First-principles data

* TaReS2Se2 (space group P3m1): PBEsol density of states within about 0.2 eV of the Fermi energy 0.765 states/eV per atom
* MoReSe4 (space group P-6m2): LDA density of states within about 0.2 eV of the Fermi energy 0.623 states/eV per atom, max. atomic spin moment ms 0.001 μ_B
* Ta3Ti (space group R-3m): revTPSS density of states within about 0.2 eV of the Fermi energy 1.547 states/eV per atom, mean Fermi velocity ⟨vF⟩ 4.010 10⁵ m/s
* niobium(IV) selenide (NbSe2), two-dimensional structure, strained +1.5% along both in-plane axes: LDA density of states within about 0.2 eV of the Fermi energy 0.881 states/eV per atom, energy relative to the unstrained structure 5.178 meV per atom, avg. in-plane σ2D (tension > 0) 1.863 N/m
* Nb7V (space group P2/m), +2.4% [010] uniaxial strain: PBEsol density of states within about 0.2 eV of the Fermi energy 1.494 states/eV per atom, energy relative to the unstrained structure 1.612 meV per atom, uniaxial stress σ (positive in tension) 1.061 GPa
* Hf2N5Ti2V (space group C2/m): LAK density of states within about 0.2 eV of the Fermi energy 0.333 states/eV per atom
* CoFeIr2Ti4 (space group R-3m): PBEsol density of states within about 0.2 eV of the Fermi energy 0.667 states/eV per atom, electron spin polarization in an energy window around EF 43.21 %, max. atomic spin moment ms 1.270 μ_B
* HfMoSi (space group P3m1): WC density of states within about 0.2 eV of the Fermi energy 0.525 states/eV per atom, mean Fermi velocity ⟨vF⟩ 4.146 10⁵ m/s
* Pd3Ru3GeSi2 (space group P-6): AM05 density of states within about 0.2 eV of the Fermi energy 0.996 states/eV per atom, max. atomic spin moment ms 0.001 μ_B
* Al2As3In2N (space group Pm), -1.2% [100] uniaxial strain: LDA density of states within about 0.2 eV of the Fermi energy 0.082 states/eV per atom, energy relative to the unstrained structure 0.559 meV per atom, uniaxial stress σ (positive in tension) -0.676 GPa
* C6Cu (space group P6/mmm): r2SCAN+SOC (remark: doubtful: it relaxed to a cell whose proportions differ from the given one's by over 8%) density of states within about 0.2 eV of the Fermi energy 0.286 states/eV per atom
* IrRu (space group R-3m), [0001], [1-100] shear strain component = +2.4%: vdW-DF density of states within about 0.2 eV of the Fermi energy 1.022 states/eV per atom, mean Fermi velocity ⟨vF⟩ 6.469 10⁵ m/s, energy relative to the unstrained structure 4.616 meV per atom, shear component of the stress tensor 4.136 GPa
* Mn2SeTe (space group P-6m2), -3.6% strain along [0001], no Poisson relaxation: AM05 (remark: doubtful) density of states within about 0.2 eV of the Fermi energy 0.357 states/eV per atom
* C2CdGeZr4 (space group P-6m2): PW91 density of states within about 0.2 eV of the Fermi energy 0.503 states/eV per atom
* AgCuNi4Sn2 (space group R-3m), +2.25% strain along [0001], no Poisson relaxation: LDA density of states within about 0.2 eV of the Fermi energy 0.529 states/eV per atom
* LaPt2Ge2 (space group I4/mmm), at 8 GPa: r2SCAN density of states within about 0.2 eV of the Fermi energy 0.564 states/eV per atom